First-principles data

Q: What does r2SCAN give for Ag<sub>23</sub>RhSnSb<sub>7</sub>O<sub>32</sub> (C2)?
A: The magnetic moment per atom is 0.00 Bohr magnetons per atom.

Task: estimate the r2SCAN result for YAg3Sc2S6 (P31m).
Answer: magnetic moment per atom 0.00 Bohr magnetons per atom

Task: estimate the HSE06 result for MgSb<sub>2</sub>S<sub>4</sub> (Pnma).
Answer: magnetic moment per atom 0.00 Bohr magnetons per atom

Task: estimate the r2SCAN result for Y2Be3N4 (Fmmm).
Answer: magnetic moment per atom 0.00 Bohr magnetons per atom